First-principles data

compound & space group & case & functional & average DOS within approximately ±0.4 eV of the Fermi level [states/eV per atom] \\
\hline
Nb$_5$B$_2$As & Fmmm & - & mTASK & 0.249 \\
SnIr & P$\bar{3}$m1 & $\mathrm{Mg_{Sn}}$, site fraction 1/18 & LDA & 0.455 \\